SiO2 (P3121), α-quartz structure, in shear on (11-20) along [0001], other stresses relaxed by r²SCAN (remark: the indices depend on the axes' setting, which may be turned 180° about c from the usual one) => ρv² of the slowest elastic wave under 9.6% shear strain 2.0 GPa
argon–chromium neutral-atom pair in isolation, lowest-energy state found, separate α and β spatial orbitals by scalar-relativistic r²SCAN => excess of α over β electrons at an interatomic distance of 3 Å 6
germanium dangling bond back-bonded to three germanium atoms near the interface of GeO2 with Ge(001), 0.9 Å into the Ge from interface 1, total charge 0, reaction: Ge• + HF → Ge-F + H by RPBE (remark: one path at one site in one model; may include a change elsewhere in the stack; not checked against measurements) => energy change from the isolated neutral dangling bond and gaseous HF to the initial state 0.25 eV, reaction energy referenced to isolated reactants, with the products fully separated 2.02 eV
gas-phase dissociative ionization e⁻ + SiMe2I → SiMeI + CH3⁺ + 2 e⁻ by r²SCAN-D4//ωB97X-D3(BJ) (remark: not checked against measurements) => Eth (thermochemical, 0 K) 12.65 eV
MeSO3H adsorbed on bare θ-TaN(0001), ending in Ta, coverage 1.12 per nm², reacted: split into CH3 (on Ta), S (on Ta), 2 × O (on Ta) and OH (on Ta), 1 S-C and 3 S-O bonds opened by rev-vdW-DF2 (remark: the same calculation in r2SCAN+rVV10 missed its lab check; the surface is metastable, as it has a lower form; other products may be lower) => adsorption energy with surface reaction, referenced to the gas-phase molecule (exothermic negative) -15.51 eV
*TiCl4 → *TiCl3 + *Cl on C54-TiSi2(111) (Si-terminated) by RPBE//rev-vdW-DF2 (remark: the top lies below the separated reactants or products) => energy of the activated complex relative to the reactant in the gas phase 0.63 eV
hexagonal gallium(III) nitride, interstitial As atom by r²SCAN with HSE06 band edges (remark: a lower state may be missing; an unsure finite-size correction) => zero-phonon energy for electron capture at a centre of charge +3 1.75 eV, relaxation energy E_rel (electron capture, initial charge +3) 1.47 eV, mean energy of the phonons coupled to electron capture by a center of charge +3 39 meV, lower limit of the Huang-Rhys parameter for electron capture at q = +3 37.5, classical ΔEb for nonradiative electron capture at charge +3 0.01 eV
tungsten–platinum neutral-atom pair in isolation, lowest-energy state found, separate α and β spatial orbitals by scalar-relativistic r²SCAN (remark: spin-contaminated, so the true ground state's may differ) => excess of α over β electrons at an interatomic distance of 1.8 Å 2
pristine tungsten (110) substrate, Hf atom (bonded to 4 Cl, and to 4 W of the surface) of intact adsorbed HfCl4, coverage 0.88 × 10¹⁴ cm⁻² by r²SCAN on r²SCAN+rVV10 geometries => atoms-in-molecules (AIM) charge on Hf in the ground state 1.88 e, Bader charge of Hf with the core hole (hole charge included) 1.46 e, Bader electrons gained by the adsorbate upon core-hole creation (overestimates the charge transfer) 1.23
Cu(CH2N5)(OH)⁻ (aq), linear, singlet, ligand bound by 1 ring N; ligand, in any protonation state: 5-aminotetrazolate by ωB97M-V/SMD//B3LYP-D4 with no outer waters => highest occupied molecular orbital (HOMO) energy -8.600 eV, orbital energy of the possibly diffuse LUMO 0.926 eV, solvation free energy (continuum model) -264.2 kJ mol⁻¹, electric dipole moment μ (centre-of-mass origin) 6.94 D
clean (0001) surface of ruthenium, reaction MoCl5 → MoCl5* (between the inhibitors) at a full inhibitor layer of acetylacetone (enol) (bound by Hacac → C5H7O2* + ½ H2; 2.5 per nm²), 1.57 nm² slab cell, gas phase at 10 Pa by transition-state theory on rev-vdW-DF2//r²SCAN+rVV10 (remark: not checked against measurements; from a constrained structure, not a true saddle; its electronic state is in doubt; the adsorbed precursor is ionized, so this holds only at about one per cell; the inhibitors move aside, over an unknown barrier; the top may be a constrained point on the way into the layer; with estimated vibrations) => log10(net TOF / s⁻¹) at 250 °C, without competing reactions 4.1, log10(net TOF / s⁻¹) at 400 °C, without competing reactions 3.9, log10(net TOF / s⁻¹) at 550 °C, without competing reactions 3.3
the reaction CF4* → CF3* + F* on Mo(110) by RPBE//rev-vdW-DF2 => activation energy from the adsorbed reactant 1.34 eV, energy of the activated complex relative to the reactant in the gas phase 1.40 eV
gaseous B(CH2Ph)Cl2 by PBE0-D3(BJ) => permanent electric dipole moment 1.34 D, HOMO energy level -7.14 eV, computed HOMO/LUMO gap, ΔEH-L 5.65 eV, zero-point vibrational energy 330.6 kJ mol⁻¹, standard molar entropy at 298 K 403 J/(mol K), harmonic frequency of the strongest IR band 981 1/cm
Na2HgPb (Cmcm), r2SCAN-optimized geometry, lattice parameters a > b > c by r²SCAN + SOC + Boltzmann transport with a constant relaxation time (remark: the same calculation in r2SCAN missed its lab check on Hall coefficients for a constant mean free path; a component's sign depends on the scattering that is assumed; so anisotropic that a polycrystal's value can lie far from the mean) => ordinary Hall coefficient R0 at 295 K in a weak field parallel to a (negative for electron-like carriers) -2.62 ×10⁻¹⁰ m³/C, ordinary RH at 295 K (H ∥ b, low-field limit, negative if electron-like) 11.8 ×10⁻¹⁰ m³/C, 295 K low-field ordinary Hall coefficient (B along c, electrons negative, holes positive) 86.1 ×10⁻¹⁰ m³/C, ordinary Hall effect (OHE) coefficient averaged over orientations at 295 K (weak field, negative for electrons) 31.7 ×10⁻¹⁰ m³/C
amorphous Ga-Zn oxide (Ga:Zn = 1:1), Zn atom (with a share of the trapped electrons; neighbours O at 2.01, 2.20 and 2.27 Å; nearest metal Zn at 2.49 Å; 2.59 Å from the defect) at interstitial H (charge -1; as a hydroxyl; nearest metals Zn at 2.5 Å, Ga at 2.6 Å, Zn at 2.6 Å, Zn at 2.6 Å and Zn at 2.6 Å) by HSE06 on r²SCAN geometries (remark: such values missed their lab check; a learned potential made the glass; it may ionize in a larger cell; metals trap two of the electrons, and in HSE06 such forms are almost never as stable as charge +1; includes a lasting rearrangement of the glass; the sign means little, as η is near 1) => zinc-67 quadrupolar coupling C_Q 21.0 MHz, asymmetry ηQ of the quadrupole coupling tensor 0.97
amorphous In-Ga-Zn oxide (In:Ga:Zn = 2:3:1), Ga atom (neighbours O at 1.89, 1.89, 1.93, 2.00 and 2.11 Å; nearest metal Ga at 2.99 Å; 2.66 Å from the defect) at interstitial H (charge 0; as H on metal; nearest metals Zn at 1.8 Å, Ga at 2.6 Å, Ga at 2.7 Å, Ga at 2.9 Å and Zn at 3.1 Å) by LAK on r²SCAN geometries (remark: a learned potential made the glass; this form is never the stable one in HSE06) => atomic s spin population ρs in the PAW sphere -0.002 electrons, p spin population ρp inside the atom's PAW sphere -0.002 electrons, d-orbital spin population in the atom's PAW sphere 0.000 electrons